crystal; space group; system; functional; remark; result
cubic Cu; Fm-3m, #225; B interstitial (B_i); LAK + defect scattering theory; -; specific residual resistivity (dilute limit) 5.11 μΩ cm per at.%
5-layer stack of WSe2 in AbA BcB CaC AbA CaC stacking; -; sites lettered from the bottom, anions in capitals; r²SCAN+rVV10; -; "lattice constant a (taken from the isolated layer and kept fixed) 3.303 Å; potential step (top vacuum minus bottom vacuum) -97.9 mV; out-of-plane dipole moment per unit area P_2D (positive upward) -0.867 pC/m"
methylated a-SiO2 (SiOCH model) with 2.8 Si-CH3 and 1.4 OH per nm²; -; "reaction O-H* + Ru(tmm)(CO)3 → O-Ru(CO)3(tmm·H)* (Ru(tmm)(CO)3 = tricarbonyl(trimethylenemethane)ruthenium) at a full inhibitor layer of (dimethylamino)dimethyl(3,3,3-trifluoropropyl)silane (bound by SiMe2(C2H4CF3)(NMe2) + H* → SiC5H10F3* + C2H7N; 0.7 per nm²), 1.45 nm² cell"; HSE06-D3(BJ)//r²SCAN+rVV10; "not checked against measurements; an unconfirmed saddle; one patch of a glass that a learned potential made; the slab may have a lower form"; "transition-state energy relative to the separated reactants 1.61 eV; activation barrier from the adsorbed state 2.24 eV; inhibitor-induced shift in transition-state energy (inhibited minus uninhibited surface, each at its best site) 1.17 eV"
molybdenite (MoS2); P63/mmc, #194; Zr on the Mo site (Zr_Mo); r²SCAN+rVV10 with HSE06 band edges; such peaks were too low in GaN; E_em (radiative h⁺ capture, initial charge -2) 0.78 eV
interstitial H near the interface of SiO2 on Si0.75Ge0.25(001) strained to Si; -; 0.9 Å into the Si0.75Ge0.25 from interface 2, bonded to 2 Si at charge +1, bonded to 1 Si at charge -1; HSE06; "one site in one model; this method missed its lab check"; "ε(+1/-1) − E_VBM, Si0.75Ge0.25 0.59 eV; trap level (+1/-1) below E_C of Si0.75Ge0.25 0.32 eV; (+1/-1) charge transition level above the VBM of amorphous SiO2 4.98 eV; depth of the (+1/-1) defect level below the conduction band edge of amorphous SiO2 2.49 eV"
cubic RuSi; Pm-3m, #221; Cl on the Si site (Cl_Si); RPBE; not checked against measurements; "ΔE_f relative to the most stable Cl site (Ru-rich limit set by E_f = 0 for a native defect) 0.00 eV; ΔE_f relative to the most stable Cl site (Si-rich limit set by E_f = 0 for a native defect) 0.97 eV; ΔE_f relative to the most stable Cl site (midpoint chemical potentials) 0.00 eV"
4H-CSi; -; Zr interstitial (Zr_i), in the lowest form on its migration path; HSE06; not checked against measurements; relaxation volume of the defect with charge 0 22.4 Å³
gaseous AsHI; -; name: hydridoiodoarsenic; PBE0-D3(BJ)//ωB97X-D3(BJ); not checked against measurements; "ionisation energy (vertical) 8.56 eV; adiabatic ionisation energy 8.53 eV; adiabatic electron affinity 1.64 eV"